With the study of a defect (r2SCAN+rVV10, against HSE06's band edges), we obtain for an interstitial hydrogen atom in orthorhombic AlHgCuTe3 (space group C222) an energy of formation of the defect with the Fermi energy at the gap centre, in the growth limit that favours it of 1.55 eV.
With the study of a defect (r2SCAN+rVV10, against HSE06's band edges, with one trapped carrier's self-interaction removed), we obtain for antimony replacing tellurium in orthorhombic GaTeI (space group Pnma) an energy of formation of the defect with the Fermi energy at the gap centre, in the growth limit that favours it of 0.35 eV.
Calculations on an interstitial hydrogen atom in cubic In8AsP7 (space group F-43m) with the study of a defect (r2SCAN+rVV10, against HSE06's band edges) yield an energy of formation of the defect with the Fermi energy at the gap centre, in the growth limit that favours it of 1.52 eV.
With the study of a defect (r2SCAN+rVV10, against HSE06's band edges), we obtain for an interstitial hydrogen atom in tetragonal Ca2As (space group I4/mmm) an energy of formation of the defect with the Fermi energy at the gap centre, in the growth limit that favours it of 0.12 eV.
Calculations on an interstitial hydrogen atom in triclinic Be2Si2SbAs3 (space group P1) with the study of a defect (r2SCAN, against HSE06's band edges) yield an energy of formation of the defect with the Fermi energy at the gap centre, in the growth limit that favours it of 1.87 eV.
With the study of a defect (r2SCAN, against HSE06's band edges, with one trapped carrier's self-interaction removed), we obtain for Ca on La's site in La2MgTeSe3 (space group Pnma) an energy of formation of the defect with the Fermi energy at the gap centre, in the growth limit that favours it of 0.29 eV.
With the study of a defect (r2SCAN+rVV10, against HSE06's band edges), we obtain for an interstitial hydrogen atom in orthorhombic PbS (space group Pnma) an energy of formation of the defect with the Fermi energy at the gap centre, in the growth limit that favours it of 1.31 eV.
Calculations on an interstitial hydrogen atom in monoclinic AsSe2 (space group C2) with the study of a defect (r2SCAN+rVV10, against HSE06's band edges) yield an energy of formation of the defect with the Fermi energy at the gap centre, in the growth limit that favours it of 1.31 eV.
Calculations on an interstitial hydrogen atom in tetragonal InBaI2F (space group P4/nmm) with the study of a defect (r2SCAN, against HSE06's band edges) yield an energy of formation of the defect with the Fermi energy at the gap centre, in the growth limit that favours it of 1.38 eV.
Calculations on boron replacing carbon in triclinic Tl4SiCS6 (space group P-1) with the study of a defect (r2SCAN+rVV10, against HSE06's band edges, with one trapped carrier's self-interaction removed) yield an energy of formation of the defect with the Fermi energy at the gap centre, in the growth limit that favours it of -0.52 eV.
Calculations on N on Se's site in BeInAl2AsSe4 (space group P1) with the study of a defect (r2SCAN+rVV10, against HSE06's band edges, with one trapped carrier's self-interaction removed) yield an energy of formation of the defect with the Fermi energy at the gap centre, in the growth limit that favours it of 1.83 eV.
With the study of a defect (r2SCAN+rVV10, against HSE06's band edges), we obtain for Zn on Ga's site in Ga2C4H12Te2IBr (space group P1) an energy of formation of the defect with the Fermi energy at the gap centre, in the growth limit that favours it of 0.37 eV.